Simulation summary

| Formula | System | Method | Remark | log₁₀ of the equilibrium fractional surface coverage of the undissociated molecule at 250 °C, reactions excluded |
|---|---|---|---|---|
| pristine TiN(100) | butylsilane adsorbed, 1.16 nm² supercell, gas pressure 10 Pa | transition-state theory on r²SCAN+rVV10 | not checked against measurements | -3.5 |